First-principles data

Q: What does r²SCAN+rVV10 with HSE06 band edges give for a fcc Cu(100)/rhombohedral Ba3Nb2O8(01-12) Schottky contact, lattice match 3 (remark: this method failed a lab check: a barrier's change between two metals on one substrate)?
A: The electron injection barrier is 2.02 eV and the hole injection barrier is 4.17 eV.

Q: What does r²SCAN+rVV10 with HSE06 band edges give for a body-centered cubic Mo(110)/orthorhombic SrGd2O4(100) Schottky contact (remark: this method failed a lab check: a barrier's change between two metals on one substrate; 4f levels left out)?
A: The electron injection barrier is 2.32 eV and the hole injection barrier is 2.76 eV.

Q: What does r²SCAN+rVV10 with HSE06 band edges give for monolayer α-In2Se3 (tetrahedral In down) on In(101) (remark: this method failed a lab check: a barrier's change between two contacts, against spectra)?
A: The electron injection barrier is 0.180 eV and the hole injection barrier is 1.36 eV.

Q: What does r²SCAN+rVV10 with HSE06 band edges give for a tetragonal TiGa3(112)/NaCl-type NdN(100) Schottky contact (remark: this method failed a lab check: a barrier's change between two metals on one substrate; 4f levels left out)?
A: The electron injection barrier is -0.485 eV and the hole injection barrier is 0.980 eV.

Task: estimate the r²SCAN+rVV10 with HSE06 band edges result for an orthorhombic TiSi(001)/rhombohedral LaCuO2(01-12) Schottky contact (remark: this method failed a lab check: a barrier's change between two metals on one substrate).
Answer: electron injection barrier 1.29 eV and hole injection barrier 2.53 eV

Task: estimate the r²SCAN+rVV10 with HSE06 band edges result for a hexagonal WC(10-10)/trigonal La2O3(01-11) Schottky contact, lattice match 3 (remark: this method failed a lab check: a barrier's change between two metals on one substrate).
Answer: electron injection barrier 2.91 eV and hole injection barrier 2.37 eV

Q: What does r²SCAN+rVV10 with HSE06 band edges give for a hexagonal Hf2S(10-10)/rhombohedral KHoS2(0001) Schottky contact (remark: this method failed a lab check: a barrier's change between two metals on one substrate; 4f levels left out)?
A: The electron injection barrier is 2.90 eV and the hole injection barrier is 0.278 eV.

Task: estimate the r²SCAN+rVV10 with HSE06 band edges result for 1L HfS2/Ti(0001) (remark: the sheet didn't stay whole; this method failed a lab check: a barrier's change between two contacts, against spectra).
Answer: electron injection barrier 0.604 eV and hole injection barrier 1.45 eV

Task: estimate the r²SCAN+rVV10 with HSE06 band edges result for I4/mmm La2BiO2(101) on P-3m1 Ce2N2Se(01-11) (remark: this method failed a lab check: a barrier's change between two metals on one substrate).
Answer: electron injection barrier 0.563 eV and hole injection barrier 1.31 eV

Q: What does r²SCAN+rVV10 with HSE06 band edges give for a face-centered cubic Pd(111)/orthorhombic MgB7(011) Schottky contact (remark: this method failed a lab check: a barrier's change between two metals on one substrate)?
A: The electron injection barrier is 1.16 eV and the hole injection barrier is 0.991 eV.

Q: What does r²SCAN+rVV10 with HSE06 band edges give for a face-centered cubic Al(100)/sulvanite-type Cu3VSe4(100) Schottky contact (remark: this method failed a lab check: a barrier's change between two metals on one substrate)?
A: The electron injection barrier is 0.522 eV and the hole injection barrier is 1.18 eV.

Task: estimate the r²SCAN+rVV10 with HSE06 band edges result for 1L MoSSe (Se side down)/Zr(10-10) (remark: this method failed a lab check: a barrier's change between two contacts, against spectra).
Answer: electron injection barrier 0.794 eV and hole injection barrier 1.15 eV

Q: What does r²SCAN+rVV10 with HSE06 band edges give for a rock-salt NbN(100)/orthorhombic BaZnF4(010) Schottky contact (remark: this method failed a lab check: a barrier's change between two metals on one substrate)?
A: The electron injection barrier is 0.472 eV and the hole injection barrier is 6.69 eV.

Task: estimate the r²SCAN+rVV10 with HSE06 band edges result for Fm-3m LaTe(100) on P63mc CdS(10-10) (remark: this method failed a lab check: a barrier's change between two metals on one substrate).
Answer: electron injection barrier -0.181 eV and hole injection barrier 2.37 eV

Task: estimate the r²SCAN+rVV10 with HSE06 band edges result for monolayer ZrS3 on PdTe2 (remark: this method failed a lab check: a barrier's change between two contacts, against spectra).
Answer: electron injection barrier 0.253 eV and hole injection barrier 1.77 eV

Q: What does r²SCAN+rVV10 with HSE06 band edges give for 1L WS2/Al(100) (remark: this method failed a lab check: a barrier's change between two contacts, against spectra)?
A: The electron injection barrier is 0.643 eV and the hole injection barrier is 1.42 eV.

Task: estimate the r²SCAN+rVV10 with HSE06 band edges result for an In(101)/tetragonal zirconia-type ZrO2(101) stack.
Answer: electron injection barrier 1.19 eV

Q: What does r²SCAN+rVV10 with HSE06 band edges give for P21/m ZrTe3(001) on C2/m MgV2O6(001) (remark: this method failed a lab check: a barrier's change between two metals on one substrate)?
A: The electron injection barrier is 1.12 eV and the hole injection barrier is 2.86 eV.

Task: estimate the r²SCAN+rVV10 with HSE06 band edges result for a Pd(111)/tetragonal zirconia-type HfO2(001) stack.
Answer: electron injection barrier 2.44 eV

Q: What does r²SCAN+rVV10 with HSE06 band edges give for a monoclinic NbAs2(20-1)/hexagonal MoS2(0001) Schottky contact, lattice match 2 (remark: this method failed a lab check: a barrier's change between two metals on one substrate)?
A: The electron injection barrier is 0.811 eV and the hole injection barrier is 0.636 eV.

Q: What does r²SCAN+rVV10 with HSE06 band edges give for a tetragonal Sn(110)/cotunnite-type BaH2(100) Schottky contact (remark: this method failed a lab check: a barrier's change between two metals on one substrate)?
A: The electron injection barrier is 2.10 eV and the hole injection barrier is 1.78 eV.

Q: What does r²SCAN+rVV10 with HSE06 band edges give for a cubic HfN(100)/cubic GeTe(100) Schottky contact (remark: this method failed a lab check: a barrier's change between two metals on one substrate)?
A: The electron injection barrier is 0.129 eV and the hole injection barrier is 0.152 eV.

Q: What does r²SCAN+rVV10 with HSE06 band edges give for 1L Sb2Te3/Tl(0001) (remark: this method failed a lab check: a barrier's change between two contacts, against spectra)?
A: The electron injection barrier is -0.329 eV and the hole injection barrier is 1.06 eV.

Q: What does r²SCAN+rVV10 with HSE06 band edges give for P63/mmc Ti2AlN(0001) on Fm-3m SnF3(100), fit 2 (remark: this method failed a lab check: a barrier's change between two metals on one substrate)?
A: The electron injection barrier is 0.862 eV and the hole injection barrier is 3.11 eV.